crystal & space group & case & functional & remark & result & measured \\
\hline
MnCr2WO8 & Cmmm & - & HSE06 & - & largest spin moment on one atom 3.112 μB & - \\
Sr$_{2}$Au$_{2}$Bi & P4/mbm & - & r2SCAN & - & density of states within about 0.4 eV of the Fermi level 0.495 states/eV per atom & - \\
Ti$_{3}$Co$_{2}$Ni$_{2}$Zn & Cm & - & HSE06 & - & density of states within about 0.4 eV of the Fermi level 0.283 states/eV per atom; spin polarisation near the Fermi level 95.45 %; largest spin moment on one atom 1.684 μB & - \\
In$_{2}$S$_{3}$ & P2$_{1}$/m & - & HSE06 & - & calculated band gap 2.22 eV & In2S3 (I41/amd): band gap 2.1 eV \\
ordered In$_{0.25}$Ga$_{0.75}$N & I$\bar{4}$2m & (100) face, 6.9 Å film & HISS & doubtful: it includes the strain energy of another functional's geometry & surface energy 2.81 J/m² & - \\
NaMg$_{2}$AlS$_{4}$ & I$\bar{4}$2m & indium incorporated on the aluminum sublattice (In$_{Al}$), 1 in 8 & HSE06 & - & substitution energy 1.55 eV & - \\
CdZn2Te3 & C2221 & neutral Zn vacancy (site 2 of 2), 24-atom cell & HSE06 & - & calculated widest gap near the Fermi level 1.879 eV; calculated gap between filled and empty levels 0.000 eV & - \\
Ti$_{2}$Pt$_{9}$Zn & P4/mmm & - & HSE06 & - & density of states within about 0.4 eV of the Fermi level 0.421 states/eV per atom & - \\
LaCo2Zn5 & Immm & (010) surface, 7.2 Å film & PBEsol & doubtful & density of states within about 0.2 eV of the Fermi level 0.598 states/eV per atom & - \\
MgCdZn2Se4 & Cm & (010) surface, 10.3 Å film & PBEsol & - & ionization energy 5.78 eV & - \\
Ta$_{4}$GaTe$_{4}$Se$_{4}$ & F$\bar{4}$3m & - & HISS & - & density of states within about 0.4 eV of the Fermi level 0.551 states/eV per atom & - \\
Sc$_{2}$Co$_{3}$In & P6$_{3}$/mmc & - & r2SCAN & doubtful & volume 15.9 Å³ per atom & - \\
TiPd9Te2 & P4/mmm & neutral Te vacancy, 24-atom cell & HSE06 & - & density of states within about 0.4 eV of the Fermi level 0.510 states/eV per atom & - \\
CsYZnSe3 & Cmcm & Bi substituting for Se (4-fold site), 1 in 18 & r2SCAN+D3(BJ)-ATM & doubtful: it includes the strain energy of another functional's geometry & substitution energy 3.55 eV & - \\
Fe$_{3}$Pt$_{2}$Ni & P4/mmm & (101) face, 10.3 Å film & PBEsol & - & density of states within about 0.2 eV of the Fermi level 0.871 states/eV per atom; spin polarisation near the Fermi level -56.89 %; largest spin moment on one atom 3.019 μB & - \\
ordered Sn$_{0.0625}$Ge$_{0.6875}$Si$_{0.25}$ & P1 & neutral germanium vacancy (V$_{Ge}$) (site 7 of 11), 32-atom cell & LDA & - & calculated gap between filled and empty levels 0.000 eV & - \\
MnRh2Ga & Fm-3m & Cu substituting for Mn, 1 in 8 & optPBE-vdW & doubtful: it includes the strain energy of another functional's geometry & substitution energy 0.59 eV & - \\
YWN3 & Cmcm & (001) surface, 9.0 Å film & HSE06 & - & mean distance to the nearest neighbour 1.918 Å; distance between the film's outermost nuclei 8.422 Å; shortest distance between two atoms 1.753 Å & - \\
CoPtCu2 & I4/mmm & (100) surface, 5.5 Å film & r2SCAN & - & surface energy 1.83 J/m² & - \\
NbMoSeTe$_{3}$ & P3m1 & - & rVV10 & - & density of states within about 0.4 eV of the Fermi level 0.535 states/eV per atom; spin polarisation near the Fermi level -5.35 %; largest spin moment on one atom 0.352 μB & - \\
Ti$_{3}$CuZn$_{2}$ & P4/mmm & (110) face, 5.9 Å film & PBEsol & - & work function 3.92 eV & - \\
Sr$_{2}$Pt$_{3}$Ga$_{4}$Sn & P$\bar{4}$m2 & neutral platinum vacancy (V$_{Pt}$) (5-fold site), 30-atom cell & optB88-vdW & - & density of states within about 0.4 eV of the Fermi level 0.461 states/eV per atom & - \\
Ba$_{2}$LaTaO$_{6}$ & R$\bar{3}$ & sodium incorporated on the tantalum sublattice (Na$_{Ta}$), 1 in 4 & r2SCAN & doubtful & net spin moment of the cell 2 μB & - \\
Fe$_{2}$NiGa & I4/mmm & silicon incorporated on the gallium sublattice (Si$_{Ga}$), 1 in 9 & r2SCAN & - & density of states within about 0.4 eV of the Fermi level 0.715 states/eV per atom; spin polarisation near the Fermi level -52.22 %; net spin moment of the cell 46.91 μB; largest spin moment on one atom 2.607 μB & - \\